DFT results

EAM (force field) gives Ni3Cu4 in I4/mmm (at 8 GPa) a mean atomic volume of 11 Å³/atom. MACE-MPA-0 (machine-learned potential) gives rhombohedral AuSbSSe in R3m, rhombohedral (at 1 gigapascals) a mean atomic volume of 29 Å³/atom. r2SCAN meta-GGA predicts that orthorhombic CoPdSbAs in Pmm2, orthorhombic ((001) in-plane biaxial strain of +2.4%) has a calculated VBM–CBM gap of 0.0 eV. SevenNet-0 (machine-learned potential) gives cubic Cu2CdO4 (copper cadmium oxide) in Fd-3m, cubic a minimum optical phonon frequency ω_min at the Γ point (imaginary modes negative) of -104.9 cm⁻¹.